First-principles data

Task: estimate the optB88-vdW//r2SCAN+rVV10 result for the reaction HfCl4 → HfCl3* + Cl* at a full inhibitor layer of 1,3-dimethylimidazol-2-ylidene (bound by IMe + H* → C5H9N2*; 0.8 per nm²) on a-HfO₂ (6.7 OH/nm²) (1.19 nm² supercell) (remark: not checked against measurements; in the adsorbed product the ligand only bridges to the surface; one patch of a glass that a learned potential made).
Answer: ΔE, separated reactants → adsorbed products -2.76 eV

Q: What does ωB97M-V//r2SCAN+rVV10 give for the reaction O-[C3H9Si]* + Ta(NtBu)(NMe2)3 → O-Ta(NtBu)(NMe2)2* + [C3H9Si]NMe2 (Ta(NtBu)(NMe2)3 = (tert-butylimido)tris(dimethylamido)tantalum) at a full inhibitor layer of (dimethylamino)trimethylsilane (bound by SiMe3(NMe2) + H* → SiC3H9* + C2H7N; 2.8 per nm²), less one molecule per cell, on amorphous SiO2 with 4.1 OH per nm² (1.45 nm² cell) (remark: not checked against measurements; one patch of a glass that a learned potential made; the slab has a lower form)?
A: The ΔE, separated reactants → adsorbed products is 0.26 eV and the energy of the separated products relative to the separated reactants is 0.06 eV.

Q: What does rev-vdW-DF2//r2SCAN+rVV10 give for the reaction [CH2O3S]H* + RuO4 → [CH2O3S]ORuO2(OH)* at a full inhibitor layer of methanesulfonic acid (bound by MeSO3H → CH3SO3* + ½ H2; 5.6 per nm²) on bare TiN(100) slab (1.78 nm² supercell) (remark: not checked against measurements)?
A: The ΔE, separated reactants → adsorbed products is -0.64 eV.